Computed values

- AlLiPo2 (P-4m2, no. 115): r²SCAN+rVV10 density 5.84 g/cm³, energy above competing phases 25 meV/atom, cohesive energy 3.09 eV/atom
- Zn2BaSb2 (I4/mmm, no. 139): r²SCAN+rVV10 density 6.26 g/cm³, energy above competing phases 55 meV/atom, cohesive energy 2.85 eV/atom, states at Fermi level 0.06 per eV per atom
- matlockite-type strontium fluorochloride: r²SCAN+D3 density 4.03 g/cm³, energy above competing phases -63 meV/atom
- Al2GaRu2 (I4mm, no. 107): r²SCAN density 7.98 g/cm³, energy above competing phases 15 meV/atom, cohesive energy 5.17 eV/atom, states at Fermi level 0.25 per eV per atom
- LaOBr (P4/nmm): GGA-PBEsol density 6.28 g/cm³; vs expt.: density = 6.11 g/cm³ (PbFCl type, X-ray density from lattice constants, X-ray diffraction)
- CdZr3C (Cmcm, no. 63): r²SCAN+rVV10 density 7.03 g/cm³, energy above competing phases -5 meV/atom, cohesive energy 5.93 eV/atom, states at Fermi level 0.64 per eV per atom
- NbTi3KO9 (Pmn21, no. 31): r²SCAN density 3.86 g/cm³, energy above competing phases 5 meV/atom, cohesive energy 6.48 eV/atom
- B2 BePd (Pm-3m, no. 221): r²SCAN density 8.55 g/cm³, energy above competing phases -42 meV/atom, states at Fermi level 0.46 per eV per atom; vs expt.: density = 8.54 g/cm³ (X-ray density)